Calculations on cubic dipotassium hexabromoplatinate (Fm-3m) with DFT (r2SCAN) yield a lattice constant a of 10.37 angstrom, a density of 4.485 g cm⁻³, an average nearest-neighbor distance ⟨d<sub>NN</sub>⟩ of 2.747 angstrom and a closest atom–atom distance of 2.483 angstrom. As measured, K2PtBr6 (Fm-3m) has a = 10.36 Å (J1_1 (K2PtCl6 type)) and a density of 4.66 g/cm³.
Calculations on Cu substituting for Cd in rocksalt cadmium monosulfide (Fm-3m) (1 in 16) with DFT-PBEsol yield a lattice constant a of 5.376 angstrom, an average bond length at the dopant site (6 nearest neighbors) of 2.557 angstrom and a change in average atomic volume of -0.805 %.